crystal	symmetry	method	result
Zn₂(PO₄)F	C2/c	r²SCAN	elastic tensor component C46 -0.5 GPa
fluoborite (Mg₃(BO₃)F₃)	-	r²SCAN	elastic tensor component C11 243 GPa; elastic tensor component C12 71.8 GPa; elastic tensor component C13 58.9 GPa; elastic tensor component C33 196 GPa; elastic tensor component C44 49.1 GPa
W2N3	Cm	r²SCAN	elastic tensor component C11 594 GPa; elastic tensor component C12 167 GPa; elastic tensor component C13 144 GPa; elastic tensor component C22 605 GPa; elastic tensor component C23 123 GPa; elastic tensor component C33 523 GPa
YbTaO₄	P2/c	r²SCAN	elastic tensor component C46 -1.4 GPa
ZnGa₂Se₄	P-42m	r²SCAN	elastic tensor component C11 75.6 GPa; elastic tensor component C12 44.4 GPa; elastic tensor component C13 33.8 GPa; elastic tensor component C33 71.5 GPa; elastic tensor component C44 37.7 GPa; elastic tensor component C66 48.0 GPa
C₁₁H₅F₄NO	P-1	r2SCAN+rVV10	elastic tensor component C24 -16.6 GPa; elastic tensor component C25 7.0 GPa; elastic tensor component C26 -4.1 GPa; elastic tensor component C34 -8.3 GPa; elastic tensor component C35 3.2 GPa; elastic tensor component C36 -6.1 GPa
CuInHfS₄	Imma	r²SCAN	elastic tensor component C11 151 GPa; elastic tensor component C12 44.8 GPa; elastic tensor component C13 58.3 GPa; elastic tensor component C22 137 GPa; elastic tensor component C23 68.3 GPa; elastic tensor component C33 113 GPa
Sc₂MgRh₄Ga	P4/mmm	r²SCAN	elastic tensor component C11 259 GPa; elastic tensor component C12 110 GPa; elastic tensor component C13 108 GPa; elastic tensor component C33 258 GPa; elastic tensor component C44 74.0 GPa; elastic tensor component C66 75.5 GPa
Cs₆Ho₂₁S₃₄Cl	C2/m	r2SCAN+rVV10	elastic tensor component C11 90.7 GPa; elastic tensor component C12 26.8 GPa; elastic tensor component C13 26.8 GPa; elastic tensor component C22 85.2 GPa; elastic tensor component C23 37.9 GPa; elastic tensor component C33 86.7 GPa
YPdAg	Cmcm	r²SCAN	elastic tensor component C11 135 GPa; elastic tensor component C12 84.8 GPa; elastic tensor component C13 94.0 GPa; elastic tensor component C22 125 GPa; elastic tensor component C23 68.6 GPa; elastic tensor component C33 122 GPa
Ca₂MgIr₂In₃	Cm	r²SCAN	elastic tensor component C11 92.7 GPa; elastic tensor component C12 42.8 GPa; elastic tensor component C13 44.3 GPa; elastic tensor component C22 105 GPa; elastic tensor component C23 73.6 GPa; elastic tensor component C33 108 GPa
Ba₂Cu(AsO₄)₂	P-1	r²SCAN	elastic tensor component C45 -0.9 GPa; elastic tensor component C46 -1.1 GPa; elastic tensor component C56 10.4 GPa